First-principles data

According to r²SCAN molecular dynamics, the recoil ejection of Cu from the surface of (111)-oriented copper with 9.1 × 10¹⁴ hydrogen atoms/cm² added to its bare surface (Cu kicked along the outward surface normal, bonded to the surface by 9 Cu-Cu and 2 Cu-H bonds, 0.93 Å beneath the topmost atom, 0.66 nm² supercell, T = 0 K) (remark: this method missed its lab check on differences between elements' cohesive energies; it probably has to squeeze past another atom) has a minimum recoil kinetic energy needed to escape the surface of 5.21 eV and a threshold recoil energy divided by the unrelaxed removal energy of 1.04.
According to r²SCAN molecular dynamics, the recoil ejection of H from the surface of Si0.5Ge0.5(100)-(2×1), with one H on each dimer atom, then modified (added HCl: 0.8 per nm²) (kick along the outward normal to the H atom, which has 1 H-Ge bond to the surface and lies 0.41 Å below the highest atom, 1.22 nm² cell at 0 K) (remark: not checked against measurements) has a minimum recoil kinetic energy needed to escape the surface of 3.24 eV and a threshold recoil energy divided by the unrelaxed removal energy of 1.02.
At the r²SCAN molecular dynamics level, the recoil ejection of H from the surface of (110)-oriented molybdenum with 10.7 × 10¹⁴ hydrogen atoms/cm² added to its bare surface (outward normal impulse on an outermost hydrogen atom bound to the surface via 3 molybdenum neighbors, 0.84 nm² simulation cell at 0 K) (remark: this method missed its lab check on differences between elements' cohesive energies) shows a minimum recoil kinetic energy needed to escape the surface of 3.22 eV and a threshold recoil energy divided by the unrelaxed removal energy of 1.01.